Calculated properties

[DD-RSH-CAM with spin-orbit coupling] alpha-Sr3(PO4)2 (R-3m): offset of the lowest direct gap above the band gap calculated with DD-RSH-CAM = 0.16 eV
[DD-RSH-CAM with spin-orbit coupling] Li2SrCaH6 (P4/mmm): offset of the lowest direct gap above the band gap calculated with DD-RSH-CAM = 0.02 eV
[DD-RSH-CAM] MgAl2TiO6 (R3): offset of the lowest direct gap above the band gap calculated with DD-RSH-CAM = 0.04 eV
[DD-RSH-CAM with spin-orbit coupling] RbTlCl2 (Fm-3m): offset of the lowest direct gap above the band gap calculated with DD-RSH-CAM = 0.46 eV
[DD-RSH-CAM with spin-orbit coupling] ThOS (P4/nmm): offset of the lowest direct gap above the band gap calculated with DD-RSH-CAM = 0.00 eV
[DD-RSH-CAM] gamma-LiBO2: offset of the lowest direct gap above the band gap calculated with DD-RSH-CAM = 0.04 eV
[DD-RSH-CAM with spin-orbit coupling] Tl2BaTe2 (R-3m): offset of the lowest direct gap above the band gap calculated with DD-RSH-CAM = 0.05 eV
[DD-RSH-CAM with spin-orbit coupling] HgS (Pnma): offset of the lowest direct gap above the band gap calculated with DD-RSH-CAM = 0.40 eV
[DD-RSH-CAM with spin-orbit coupling] BaLu2O4 (Cmcm): offset of the lowest direct gap above the band gap calculated with DD-RSH-CAM = 0.00 eV
[DD-RSH-CAM with spin-orbit coupling] CsRbAg2H4 (I-4): offset of the lowest direct gap above the band gap calculated with DD-RSH-CAM = 0.21 eV
[DD-RSH-CAM with spin-orbit coupling] AsSeI (P3m1): offset of the lowest direct gap above the band gap calculated with DD-RSH-CAM = 0.14 eV
[DD-RSH-CAM with spin-orbit coupling] ZnAl2S4 (I-42m): offset of the lowest direct gap above the band gap calculated with DD-RSH-CAM = 0.00 eV
[DD-RSH-CAM with spin-orbit coupling] CdSiP2 (I-42d): offset of the lowest direct gap above the band gap calculated with DD-RSH-CAM = 0.00 eV
[DD-RSH-CAM with spin-orbit coupling] ZnSO4 (I-4): offset of the lowest direct gap above the band gap calculated with DD-RSH-CAM = 0.46 eV
[DD-RSH-CAM with spin-orbit coupling] InCl (Cmcm): offset of the lowest direct gap above the band gap calculated with DD-RSH-CAM = 0.13 eV
[DD-RSH-CAM with spin-orbit coupling] BaAl2Se2S2 (C2): offset of the lowest direct gap above the band gap calculated with DD-RSH-CAM = 0.00 eV